Calculated properties

| Compound | Symmetry | Method | Result |
|---|---|---|---|
| AlP | R-3m | PBE+D3(BJ) | volume 20.8 Å³/atom |
| BaSrTi2O6 | P4/mmm | GGA-PBEsol | electron effective mass m* 0.56 mₑ |